DFT results

barium hexafluorotitanate (Fm-3m); G0W0@r2SCAN; onset of fast impact ionization (II) by conduction electrons in one-shot GW: 12.91 eV; calculated G0W0 quasiparticle gap used in the ionisation rate calculation: 9.73 eV; G0W0 electron lifetime at 15 eV above the CBM: 7.61 fs
Nb4AlC2 (Cmcm); r2SCAN; theoretical density: 7.14 g/cm3; formation energy ΔE_cp relative to the most competing phases: 46 meV/atom; atomisation energy per atom: 6.91 eV per atom; N(E_F): 0.41 per eV per atom
boron nitride (Fmm2); DD-RSH-CAM; calculated band-gap energy: 5.84 eV; vs experiment: BN (hexagonal (h-BN), P63/mmc): band gap = 5.8 eV (reflection)
PbLa2Se4 (I-42d), (110) surface; r2SCAN+rVV10; E_surf: 0.73 J m-2
Ga3S4 (P-43m); r2SCAN+rVV10; smallest eigenvalue of the plasma frequency tensor: 3.52 eV; median-to-maximum ratio of the plasma frequencies along the three principal axes: 1; α_sol (flat surface): 62 %; visible light transmission (VLT) at 10 nm film thickness: 96 %; plasmonic quality factor −ε_1/ε_2 at 633 nm: 0.00; reflectance R at λ = 633 nm: 3 %
LaI2Br (Cmcm), (010) slab; r2SCAN+rVV10; E_surf: 0.11 J m-2
hexagonal dysprosium indate; HSE06 (remark: 4f levels left out); calculated minimum vertical gap between the valence and conduction bands: 3.81 eV; calculated band gap with SOC: 3.54 eV
BaZnSbF (P4/nmm); r2SCAN; formation energy per atom: -2.01 eV per atom